Computed values

Calculations on K on Zn's site in wurtzite ZnO in P63mc (charge 0, spin 1/2, about Cs symmetry, nucleus: Zn with 4 O at 1.96 to 1.99 Å, 3.34 Å from the atom with the most spin, mean of 2 alike) with PBEsol on HSE06 geometries (remark: another electronic state than HSE06's; the isotropic part lacks core polarization) yield an isotropic ⁶⁷Zn hyperfine coupling a of -2.25 MHz and an axial ⁶⁷Zn hyperfine coupling b (A∥ = a + 2b) of -0.30 MHz.
Calculations on the lithium-zinc pair (LiZn–ZnGa) in IGZO in P2/m, No. 10 (Ga and Zn ordered in rows, charge -1, spin 1/2, about C1 symmetry, nucleus: Zn with 5 O at 1.98 to 2.24 Å, part of the defect, 2.01 Å from the atom with the most spin) with PBEsol on HSE06 geometries (remark: the isotropic part lacks core polarization) yield an isotropic ⁶⁷Zn hyperfine coupling a of -15.1 MHz and an axial ⁶⁷Zn hyperfine coupling b (A∥ = a + 2b) of -1.17 MHz.
Calculations on the zinc-vacancy pair (ZnSn–VO) in rutile tin dioxide (charge +1, spin 1/2, about Cs symmetry, nucleus: Zn with 4 O at 1.93 to 2.07 Å, part of the defect, 2.3 Å from the atom with the most spin) with r2SCAN on HSE06 geometries (remark: the isotropic part lacks core polarization) yield an isotropic ⁶⁷Zn hyperfine coupling a of -5.31 MHz and an axial ⁶⁷Zn hyperfine coupling b (A∥ = a + 2b) of 0.21 MHz.
Calculations on C on N's site next to Zn on Al's site in wurtzite AlN in P63mc (charge -1, spin 1/2, about C3v symmetry, nucleus: Zn with 3 N at 2.00 Å and 1 C at 2.12 Å, part of the defect, 2.12 Å from the atom with the most spin) with DFT-HSE06 (remark: the isotropic part lacks core polarization) yield an isotropic ⁶⁷Zn hyperfine coupling a of 10.2 MHz and an axial ⁶⁷Zn hyperfine coupling b (A∥ = a + 2b) of 14.2 MHz.
With PBEsol on HSE06 geometries, we obtain for Zn on Al's site next to Zn on Al's site in alpha-Al2O3 in R-3c (charge -1, spin 1/2, about C1 symmetry, nucleus: Zn with 6 O at 1.93 to 2.16 Å, part of the defect, 1.96 Å from the atom with the most spin) (remark: HSE06, which gave the structure, may spread the hole too far; the isotropic part lacks core polarization) an isotropic ⁶⁷Zn hyperfine coupling a of -16.5 MHz and an axial ⁶⁷Zn hyperfine coupling b (A∥ = a + 2b) of 9.06 MHz.
With PBEsol on HSE06 geometries, we obtain for the cadmium-zinc pair (CdGa–ZnGa) in hexagonal gallium nitride (charge -1, spin 1/2, about C1 symmetry, nucleus: Zn with 4 N at 2.00 to 2.02 Å, part of the defect, 2.01 Å from the atom with the most spin) (remark: the isotropic part lacks core polarization) an isotropic ⁶⁷Zn hyperfine coupling a of -17.1 MHz and an axial ⁶⁷Zn hyperfine coupling b (A∥ = a + 2b) of -5.19 MHz.
With DD-PBE0 on HSE06 geometries, we obtain for the nitrogen-zinc pair (NO–ZnIn) in cubic indium oxide (charge -1, spin 1/2, on the In site with 6 O at a mean 2.19 Å, about C1 symmetry, nucleus: Zn with 5 O at 2.01 to 2.22 Å, part of the defect, 2.63 Å from the atom with the most spin) (remark: the isotropic part lacks core polarization) an isotropic ⁶⁷Zn hyperfine coupling a of -13.0 MHz and an axial ⁶⁷Zn hyperfine coupling b (A∥ = a + 2b) of 1.85 MHz.
With r2SCAN on HSE06 geometries, we obtain for a Zn-for-B substitution in c-BN (charge +1, spin 1, about C3v symmetry, nucleus: Zn with 4 N at 1.79 to 1.83 Å, part of the defect, 1.83 Å from the atom with the most spin) (remark: the isotropic part lacks core polarization) an isotropic ⁶⁷Zn hyperfine coupling a of -27.9 MHz and an axial ⁶⁷Zn hyperfine coupling b (A∥ = a + 2b) of -5.74 MHz.